We ran a mean-field microkinetic model on r2SCAN+rVV10//rev-vdW-DF2 (worse than guessing on published processes) on thermal ALD of Mo5Si3 on Si-terminated Mo5Si3(110) from MoO2Cl2, then Si3H8 (doses: 10 Pa for 2 s then 100 Pa for 10 s, with 5 s purges) (remark: this model missed its lab check; some by-products' volatility is assumed; saturation is unsure, as dense layers rebuild the surface; no growth of Mo5Si3, with solid SiO2 favoured; that may be false, as this functional puts deposition too far uphill) and found that its net Mo atom uptake per ALD cycle at 100 °C is 0.00 atoms/nm², its net Si atom uptake per ALD cycle at 100 °C is 0.00 atoms/nm², its net Mo atom uptake per ALD cycle at 200 °C is 0.00 atoms/nm², its net Si atom uptake per ALD cycle at 200 °C is 0.00 atoms/nm², its net Mo atom uptake per ALD cycle at 300 °C is 0.00 atoms/nm² and its net Si atom uptake per ALD cycle at 300 °C is 0.00 atoms/nm².
When thermal ALD of Mo on Mo(111) from MoO2I2, then Si2H6 (doses: 10 Pa for 2 s then 100 Pa for 10 s, with 5 s purges) is calculated with a mean-field microkinetic model on rev-vdW-DF2 (worse than guessing on published processes) (remark: this model missed its lab check; a real surface may go on oxidising; no growth of Mo, with solid SiO2 favoured; that may be false, as this functional puts deposition too far uphill; the precursor alone deposits more if its residues can form a compound), the net Mo atom uptake per ALD cycle at 300 °C is 0.00 atoms/nm² and the net Mo atom uptake per ALD cycle at 400 °C is 0.00 atoms/nm².
We ran a mean-field microkinetic model on rev-vdW-DF2 (worse than guessing on published processes) on thermal ALD of Mo2N on Mo/N-terminated β-Mo2N(001) from MoCl4, then (CH3)3CNH2 (doses: 10 Pa for 2 s then 100 Pa for 10 s, with 5 s purges) (remark: this model missed its lab check; the model lacks some of a nitride's states, so a lack of growth may be false; no growth of Mo2N; that may be false, as this functional puts deposition too far uphill) and found that its net Mo atom uptake per ALD cycle at 300 °C is 0.00 atoms/nm², its net N atom uptake per ALD cycle at 300 °C is 0.00 atoms/nm², its net Mo atom uptake per ALD cycle at 400 °C is 0.00 atoms/nm² and its net N atom uptake per ALD cycle at 400 °C is 0.00 atoms/nm².
When a thermal ALD process for MoSi2 with a Mo(CO)6 dose, then a Si2H6 dose, on Mo/Si-terminated tetragonal MoSi2(110) (doses: 10 Pa for 2 s then 100 Pa for 10 s, with 5 s purges) is calculated with a mean-field microkinetic model on optB88-vdW//rev-vdW-DF2 (worse than guessing on published processes) (remark: this model missed its lab check; growth from the precursor alone may be false; the model has no sink for the precursor's carbon, so any that stays limits growth; unlimited, CVD-like growth from an endless supply of gas, with solid C favoured; the amount may depend on the film's assumed reach; the precursor alone deposits more if its residues can form a compound; not yet steady), the net Mo atom uptake per ALD cycle at 400 °C is 58 atoms/nm² and the net Si atom uptake per ALD cycle at 400 °C is 120 atoms/nm².